Calculated properties

Q: What does SCAN give for ordered PtGe0.5Si0.5 (Pmc21)?
A: The N(E) within ~0.2 eV of EF is 0.224 states/eV per atom.

Q: What does PBEsol give for MnPtPdNi (Pmmm) (+5.4% shear strain between [001] and [100])?
A: The mean NN distance is 2.572 Å, the d_min(Pd–first shell) is 2.572 Å and the longest Pd bond length in the first coordination shell is 2.715 Å.

Task: estimate the PBEsol result for ordered Si1.5Ge0.5C (Cc) (-1.2% biaxial strain in the (001) plane).
Answer: elastic strain energy 5.346 meV/atom and average of the two in-plane principal stresses (tension taken as positive) -5.065 GPa

Task: estimate the SevenNet-l3i5 (machine-learned potential) result for ordered In0.5Ga0.5Te (I4/mcm) (at 4 GPa, started as I4/mcm).
Answer: relative enthalpy ΔH vs. the I222 polymorph -49.27 meV/atom

Task: estimate the SevenNet-0 (machine-learned potential) result for TiNb2TaO8 (Pm) (remark: without LO-TO splitting).
Answer: highest Γ-point phonon frequency 574 1/cm

Q: What does PET-OMAD-S (machine-learned potential) give for Sn2CGe (Pmm2)?
A: The lowest optical phonon frequency at Γ (imaginary shown as negative) is 59.88 1/cm.

Q: What does r2SCAN0 give for indium monosulfide (C2/m)?
A: The calculated E_gap is 2.3 eV.
Measurements on InS (orthorhombic, Pnnm) find a band gap of 2.07 eV (4.2 K).

Q: What does MACE-MPA-0+D3(BJ) (machine-learned potential) give for tetragonal bismuth oxide bromide (P4/nmm) (+1.5% uniaxial strain along [100])?
A: The elastic strain energy is 1.278 meV/atom and the tension-positive uniaxial stress is 1.329 GPa.